{"compound": "TiNbRu3Al", "space_group": "No. 38", "method": "LDA", "average DOS within approximately ±0.2 eV of the Fermi level [states/eV per atom]": 0.208}
{"compound": "TiSn2", "space_group": "No. 139", "method": "HISS", "average DOS within approximately ±0.2 eV of the Fermi level [states/eV per atom]": 0.796, "⟨v_F⟩ [10⁵ m/s]": 5.280}
{"compound": "ZrNbF6", "space_group": "No. 225", "system": "in the TiNbF6 lattice", "method": "mTASK", "remark": "doubtful: a missing or small moment may come from starting with too little spin, or none", "average DOS within approximately ±0.2 eV of the Fermi level [states/eV per atom]": 1.023}
{"compound": "In2Al2NSb3", "space_group": "P3m1", "method": "TASK", "average DOS within approximately ±0.2 eV of the Fermi level [states/eV per atom]": 0.112}
{"compound": "NbWGe", "space_group": "No. 189", "method": "HSE06", "average DOS within approximately ±0.2 eV of the Fermi level [states/eV per atom]": 0.248}
{"compound": "Cu2CdSnS2Te2", "space_group": "No. 42", "system": "under an applied pressure of 1 GPa", "method": "v2-sregTM", "average DOS within approximately ±0.2 eV of the Fermi level [states/eV per atom]": 0.041}
{"compound": "L12 niobium trialuminide", "method": "vdW-DF3-opt2", "average DOS within approximately ±0.2 eV of the Fermi level [states/eV per atom]": 0.560, "⟨v_F⟩ [10⁵ m/s]": 5.251}
{"compound": "CaLiIn5", "space_group": "No. 123", "system": "in the CaZnIn5 lattice", "method": "HSE06", "average DOS within approximately ±0.2 eV of the Fermi level [states/eV per atom]": 0.408}
{"compound": "Mn3Ga2Al", "space_group": "No. 65", "system": "strained +4.5% in shear between [010] and [001]", "method": "HSE06", "average DOS within approximately ±0.2 eV of the Fermi level [states/eV per atom]": 0.349, "spin polarization near E_F [%]": -19.56, "maximum local spin moment [μB]": 4.266}
{"compound": "BaGe3Si", "space_group": "No. 107", "method": "PBEsol+SOC", "average DOS within approximately ±0.2 eV of the Fermi level [states/eV per atom]": 0.400}
{"compound": "Ti3VC2N2", "space_group": "No. 99", "method": "r2SCAN", "average DOS within approximately ±0.2 eV of the Fermi level [states/eV per atom]": 0.355}
{"compound": "ZrIr2Ga", "space_group": "I4/mmm", "system": "on the lattice of TiIr2Ga", "method": "PBEsol", "average DOS within approximately ±0.2 eV of the Fermi level [states/eV per atom]": 0.225, "⟨v_F⟩ [10⁵ m/s]": 8.660, "intraband plasma frequency ω_p (isotropic average) [eV]": 5.750, "ω_p (basal plane) [eV]": 2.572, "c-axis Drude plasma frequency [eV]": 9.271, "direction-averaged ρλ [10⁻¹⁶ Ω m²]": 13.54}
{"compound": "CaMgRh2N2", "space_group": "No. 123", "method": "HSE12s", "average DOS within approximately ±0.2 eV of the Fermi level [states/eV per atom]": 0.330, "Hill shear modulus [GPa]": 41.30, "Young's modulus (Voigt–Reuss–Hill average) [GPa]": 111.4, "elastic tensor component C11 [GPa]": 152.3, "elastic tensor component C12 [GPa]": 28.68, "elastic tensor component C13 [GPa]": 76.55}
{"compound": "ZrVC", "space_group": "No. 65", "system": "in the TiVC lattice", "method": "HSE06", "average DOS within approximately ±0.2 eV of the Fermi level [states/eV per atom]": 0.342}
{"compound": "ordered YTe0.5Se0.5", "space_group": "No. 160", "system": "uniaxial [11-20] strain of +1.5%", "method": "r2SCAN", "average DOS within approximately ±0.2 eV of the Fermi level [states/eV per atom]": 0.176, "strain energy per atom [meV atom⁻¹]": 1.583, "tension-positive uniaxial stress [GPa]": 1.274}
{"compound": "FeHfF6", "space_group": "No. 166", "method": "r2SCAN", "remark": "doubtful: two programs disagree under PBEsol", "average DOS within approximately ±0.2 eV of the Fermi level [states/eV per atom]": 0.661}
{"compound": "TaRh2Ni", "space_group": "No. 123", "method": "LDA", "average DOS within approximately ±0.2 eV of the Fermi level [states/eV per atom]": 0.825, "⟨v_F⟩ [10⁵ m/s]": 2.839}
{"compound": "TaTiSi2", "space_group": "No. 31", "method": "HISS", "average DOS within approximately ±0.2 eV of the Fermi level [states/eV per atom]": 0.365}
{"compound": "Ni2SnSb", "space_group": "No. 187", "system": "biaxially strained by -1.2% in the (0001) plane", "method": "PBEsol", "average DOS within approximately ±0.2 eV of the Fermi level [states/eV per atom]": 0.482, "⟨v_F⟩ [10⁵ m/s]": 6.588, "intraband plasma frequency ω_p (isotropic average) [eV]": 6.207, "ω_p (basal plane) [eV]": 6.744, "c-axis Drude plasma frequency [eV]": 4.960, "direction-averaged ρλ [10⁻¹⁶ Ω m²]": 9.369}
{"compound": "Ag3As", "space_group": "Pmmn", "method": "PBEsol+D3(BJ)", "average DOS within approximately ±0.2 eV of the Fermi level [states/eV per atom]": 0.262}
{"compound": "SrCuZn2Ga", "space_group": "Imm2", "method": "HSE12+SOC", "average DOS within approximately ±0.2 eV of the Fermi level [states/eV per atom]": 0.404}
{"compound": "D019 WIr3", "space_group": "P63/mmc", "method": "optB86b-vdW", "remark": "doubtful", "average DOS within approximately ±0.2 eV of the Fermi level [states/eV per atom]": 0.626}
{"compound": "Ag3Ga", "space_group": "No. 221", "system": "biaxially strained by -1.6% in the (111) plane", "method": "r2SCAN", "average DOS within approximately ±0.2 eV of the Fermi level [states/eV per atom]": 0.297, "⟨v_F⟩ [10⁵ m/s]": 11.98, "strain energy per atom [meV atom⁻¹]": 4.570, "⟨σ_∥⟩ (tension positive) [GPa]": -2.685}
{"compound": "V2CGe", "space_group": "P63/mmc", "system": "at 3 GPa", "method": "PBEsol", "average DOS within approximately ±0.2 eV of the Fermi level [states/eV per atom]": 0.651}